Computed values

Within HSE06+D3(BJ), HfTe₂ (hafnium(IV) telluride) (space group R3̄m) is found to have a lowest optical phonon frequency at Γ (imaginary shown as negative) of 96.89 cm-1.
Within PET-MAD-S 1.6 (machine-learned potential), AuCoSe₂ (space group P6₃/mmc) is found to have a lowest optical phonon frequency at Γ (imaginary shown as negative) of 25.64 cm-1.
CuInSnS₄ (space group I4̄) was studied in DFT-PBEsol, where its lowest optical phonon frequency at Γ (imaginary shown as negative) equals 79.34 cm-1.
Within HISS, HfRuIrSi2 (space group I-4m2) is found to have a lowest optical phonon frequency at Γ (imaginary shown as negative) of 72.93 cm-1.
Within PET-OMAD-S (machine-learned potential), Ba₄MgTe₅ (space group R3̄m) is found to have a lowest optical phonon frequency at Γ (imaginary shown as negative) of 33.05 cm-1.
Within non-SCC DFTB (tight binding), SiO₂ (silicon(IV) oxide) (space group P6₃22) (uniaxial strain ∥ [0001]: +2.4%) is found to have a lowest optical phonon frequency at Γ (imaginary shown as negative) of 42.48 cm-1.
Within DFT (r2SCAN), GeSi₈C (space group R3m) (biaxially strained by +0.5% in the (101̄0) plane) is found to have a lowest optical phonon frequency at Γ (imaginary shown as negative) of 75.68 cm-1.
hexagonal triberyllium dinitride was studied in DFT (LDA), where its lowest optical phonon frequency at Γ (imaginary shown as negative) equals 231.9 cm-1.
Within DFT-PBEsol, YAsTe (space group P4/nmm) (at a pressure of 4.5 GPa) is found to have a lowest optical phonon frequency at Γ (imaginary shown as negative) of 54.26 cm-1.
Within DFT-PBEsol, NH4I (space group Imm2) is found to have a lowest optical phonon frequency at Γ (imaginary shown as negative) of -74.53 cm-1, a direction-averaged optical dielectric constant of 2.935 and a direction-averaged n(0) of 1.713. Measurements on NH4I (phase not stated) find a refractive index of 1.7031 (at 589 nm, cubic).
Within PET-OMat-S (machine-learned potential), Ag2CuAl3 (space group P-3m1) is found to have a lowest optical phonon frequency at Γ (imaginary shown as negative) of 48.43 cm-1.
ReB2-type ruthenium diboride (uniaxial strain ∥ [0001]: +2%) was studied in PET-OMAD-S (machine-learned potential), where its lowest optical phonon frequency at Γ (imaginary shown as negative) equals 180.2 cm-1.